transition-state theory on r²SCAN+rVV10 (no better than guessing on published processes) run on bare cubic TaN(100), distorted versus amorphous Si3N4 with 4.3 NH2 and 4.3 NH per nm², initial uptake of bis(acetylacetonato)dioxomolybdenum with no inhibitor, precursor pressure of 10 Pa (remark: this method missed its lab check on sticking probabilities; first steps on ideal surfaces, not a film's selectivity; one patch of a glass that a learned potential made; the slab has a lower form; this approach missed its lab check on selectivity; uptake on Si3N4 may be too low; uptake on TaN(100) may be too high) finished: log₁₀(r(TaN(100))/r(Si3N4)), T = 150 °C = 1.2, log₁₀(r(TaN(100))/r(Si3N4)), T = 250 °C = 2.2, log₁₀(r(TaN(100))/r(Si3N4)), T = 350 °C = 3.0